* Sc3CuN [Cmcm]: r²SCAN magnetic moment 0.26 μB per atom
* Ba3CaBi2O9 [Immm]: r²SCAN ΔE_hull 0.0 meV atom⁻¹, atomization energy per atom 4.80 eV/atom, density 7.09 g/cc, formation enthalpy with spin-orbit coupling -2.180 eV/atom
* Cs2OsF6 [P-3m1]: r²SCAN size of the spin moment per osmium atom with spin-orbit interaction included 0.93 μB
* Ti2FeNiBi2 [I-42d]: r²SCAN shear modulus G 56.5 GPa, Young's modulus E 142 GPa, Poisson coefficient 0.25, density 9.43 g/cc, bulk modulus 95.1 GPa, universal anisotropy index A^U 0.19
* KCe2Cl6 [C2/c]: r²SCAN+U ΔE to next VB (same spin) 0.83 eV
* K2WO3S [C2/m]: r²SCAN (remark: elastically unstable) C11 48.6 GPa, C12 16.6 GPa, C13 19.0 GPa, C22 51.3 GPa, C23 11.9 GPa, C33 47.9 GPa
* K3Sr2SbO6 [C2/m]: HSE06 calculated band gap 4.01 eV
* CaC2S2O6F6 [R-3]: r²SCAN+rVV10 bulk elastic modulus 9 GPa
* PO2F [P212121]: r²SCAN+rVV10 mean Bader effective charge Q_B of P 3.89 e, mean Bader effective charge Q_B of O -1.54 e, mean Bader effective charge Q_B of F -0.82 e
* LiDyGe [P-62m]: HSE06 (remark: 4f levels left out) calculated band gap 0.00 eV
* AgAuIn4 [P4/mmm]: r²SCAN ω_p 7.50 eV, RMS Fermi velocity 12.4 ×10⁵ m/s, bulk resistivity × electron mean free path 11.5 ×10⁻¹⁶ Ω m², lowest Drude plasma frequency 7.49 eV, highest plasma frequency ω_p in any direction 7.52 eV, electrical resistivity times electron mean free path (ρ·λ) for transport along the best axis 11.3 ×10⁻¹⁶ Ω m²
* La2Pt3Ga4Al [P-4m2]: r²SCAN mean Bader atomic volume of lanthanum 21.4 Å3, mean Bader atomic volume of platinum 25.5 Å3, mean Bader atomic volume of gallium 16.4 Å3, mean Bader atomic volume of aluminum 11.8 Å3
* BiGaS3 [Ama2]: r²SCAN+rVV10 shifted to the HSE06 gap refractive index along the a axis at 589 nm 3.00, refractive index at 589 nm for light polarized along b 2.96, refractive index n_c at 589 nm 2.95
* TiMo2Te6 [C2/m]: r²SCAN+rVV10 Ti 3d projected DOS at the Fermi level (states/eV per Ti atom) 0.60, Mo 4d projected DOS at the Fermi level (states/eV per Mo atom) 0.44, Te 5s projected DOS at the Fermi level (states/eV per Te atom) 0.005, Te 5p projected DOS at the Fermi level (states/eV per Te atom) 0.26
* Ba3MgGeN4 [Pnna]: r²SCAN mean Bader effective charge Q_B of Ba 1.37 e, mean Bader effective charge Q_B of Mg 1.66 e, mean Bader effective charge Q_B of Ge 1.76 e, mean Bader effective charge Q_B of N -1.88 e
* Ca2Mg2Zn15 [R-3m]: r²SCAN width of the hyperbolic region 0.00 eV, average interband ε₂ between 800 and 2500 nm 52
* Cs2RbNpBr6 [P21/c]: r²SCAN+rVV10 Np–Br nearest-neighbor distance 2.88 Å, Rb–Br nearest-neighbor distance 3.28 Å, Cs–Br nearest-neighbor distance 3.58 Å
* Ba4CaTi5O15 [P4/mmm]: r²SCAN ΔE_hull 22 meV atom⁻¹, atomization energy per atom 6.44 eV/atom, density 5.69 g/cc
* RhPtIn2 [P4/mmm]: r²SCAN Rh–In nearest-neighbor distance 2.80 Å, Pt–In nearest-neighbor distance 2.83 Å
* La8IrSe4S3 [R-3m]: r²SCAN+rVV10 mean Bader atomic volume of lanthanum 22.8 Å3, mean Bader atomic volume of iridium 34.3 Å3, mean Bader atomic volume of selenium 32.8 Å3, mean Bader atomic volume of sulfur 28.5 Å3
* MgCu2Zn9 [P6/mmm]: r²SCAN ω_p 7.68 eV, RMS Fermi velocity 11.8 ×10⁵ m/s, bulk resistivity × electron mean free path 10.3 ×10⁻¹⁶ Ω m², lowest Drude plasma frequency 7.61 eV, highest plasma frequency ω_p in any direction 7.71 eV, electrical resistivity times electron mean free path (ρ·λ) for transport along the best axis 9.96 ×10⁻¹⁶ Ω m²
* Hf2Fe2Al [Cmmm]: r²SCAN lightness in the CIE L*a*b* color space 80, a* -3, CIELAB b* 2, C* 4
* YRuIr [Imma]: r²SCAN shear modulus G 58.1 GPa, Young's modulus E 159 GPa, Poisson coefficient 0.36, density 11.9 g/cc, bulk modulus 194 GPa, universal anisotropy index A^U 0.48
* La3Cu4Zn7 [C2/m]: r²SCAN width of the hyperbolic region 0.00 eV, average interband ε₂ between 800 and 2500 nm 52